First-principles data

compound; case; functional; remark; ΔE_el for the reaction [eV]; free energy change of the reaction at 200 °C, 1 bar of each gas [eV]; free energy change of the reaction at 300 °C, 1 bar of each gas [eV]; free energy change of the reaction at 400 °C, 1 bar of each gas [eV]
reaction Mo((CH3)3CN)2Cl2(g) + 2 Zn(C2H5)2(g) → Mo(s) + 2 Zn(C2H5)Cl(g) + 2 CH3C(CH2)CH3(g) + 2 C2H4(g) + 2 H2(g) + N2(g); -; RPBE//rev-vdW-DF2; this method missed its lab check, putting depositions too far uphill; 1.72; -3.10; -3.96; -4.82
reaction Ni(PF3)4(g) + Si2Cl6(g) + 3 H2(g) → NiSi2(s) + 4 PF3(g) + 6 HCl(g); -; RPBE//rev-vdW-DF2; this method missed its lab check, putting depositions too far uphill; 4.51; 0.54; -0.22; -0.97
reaction Ir(MeCp)(cod)(g) + 28 HCOOH(g) → Ir(s) + 42 CO(g) + 47/2 H2(g) + 14 H2O(g); cod: 1,5-cyclooctadiene; RPBE//rev-vdW-DF2; this method missed its lab check, putting depositions too far uphill; 37.51; -4.08; -11.25; -18.44
reaction Ti(N(CH3)2)3Cp(g) + 2 SiH2I2(g) → TiSi2(s) + CpH(g) + 3 CH3NCH2(g) + H2(g) + 4 HI(g); -; RPBE//rev-vdW-DF2; this method missed its lab check, putting depositions too far uphill; 5.52; 0.88; 0.04; -0.79
reaction Ru(acac)3(g) + 9 NH3(g) → Ru(s) + 9 HCN(g) + 6 CO(g) + 39/2 H2(g); acac: acetylacetonate; rev-vdW-DF2; this method missed its lab check, putting depositions too far uphill; 28.34; 7.37; 4.01; 0.61
reaction 1/2 [CoCl2]2(g) + 6 SiH3Cl(g) → CoSi2(s) + 4 SiCl2(g) + 9 H2(g); -; r2SCAN+rVV10//rev-vdW-DF2; this method missed its lab check, putting depositions too far uphill; 3.26; -0.72; -1.45; -2.19
reaction IrH(PF3)4(g) + 2 SiH2I2(g) → IrSi(s) + SiI4(g) + 4 PF3(g) + 5/2 H2(g); -; r2SCAN+rVV10//rev-vdW-DF2; this method missed its lab check, putting depositions too far uphill; 1.48; -1.78; -2.39; -2.98
reaction Rh(acac)(cod)(g) + 3/4 CH3OH(g) → Rh(s) + CH2CO(g) + 5 C2H4(g) + 7/4 CO(g); acac: acetylacetonate, cod: 1,5-cyclooctadiene; r2SCAN+rVV10//rev-vdW-DF2; this method missed its lab check, putting depositions too far uphill; 6.63; 1.08; 0.05; -0.97
the reaction 6 AlH3(N(CH3)3)(g) + 4 Ti(CH3)Cl3(g) → TiAl2(s) + 3 TiCl4(g) + 4 AlH2(CH3)(g) + 6 N(CH3)3(g) + 5 H2(g); -; optB88-vdW//rev-vdW-DF2; this method missed its lab check, putting depositions too far uphill; 3.16; -2.31; -3.35; -4.38
reaction MoOCl4(g) + 5/3 Si3H8(g) → MoSi2(s) + 2 SiCl2(g) + SiO(g) + 20/3 H2(g); -; optB88-vdW//rev-vdW-DF2; this method missed its lab check, putting depositions too far uphill; 0.18; -4.05; -4.84; -5.63
the reaction Ti(CH3CH(CH3)O)4(g) + 3 AlH3(N(CH3)3)(g) → Al3Ti(s) + 3 N(CH3)3(g) + 4 CH3C(CH3)O(g) + 13/2 H2(g); -; rev-vdW-DF2; this method missed its lab check, putting depositions too far uphill; 5.67; -1.42; -2.71; -4.01
reaction Ru(acac)2(CO)2(g) + 1/2 Si2H6(g) → RuSi(s) + 2 CH3CHO(g) + 2 C2H4(g) + 4 CO(g) + 1/2 H2(g); acac: acetylacetonate; r2SCAN+rVV10//rev-vdW-DF2; this method missed its lab check, putting depositions too far uphill; 5.49; -0.19; -1.27; -2.34
reaction Ti(CH3)Cl3(g) + Al(CH3)3(g) → TiAl(s) + 1/2 C2H6(g) + 3 CH3Cl(g); -; RPBE//rev-vdW-DF2; this method missed its lab check, putting depositions too far uphill; 3.14; 2.76; 2.65; 2.56
the reaction 2 NiSi(s) + Si2H6(g) → 2 NiSi2(s) + 3 H2(g); -; r2SCAN+rVV10//rev-vdW-DF2; not checked against measurements; -0.69; -1.70; -1.88; -2.07